Simulation summary

the post-reactive complex for RuCl4 + Zn(C2H5)2 → Ru(C2H5)Cl3 + Zn(C2H5)Cl (ligand exchange, gas phase) (multiplicity = 1) was studied in ωB97X-D3(BJ), where its Cl-Zn distance (longer additional bond between the two reactants) equals 2.56 Å, its Cl-Zn Mayer bond order (longer additional bond between the two reactants) equals 0.25 and its total Hirshfeld charge on the first reactant's atoms equals -0.35 e.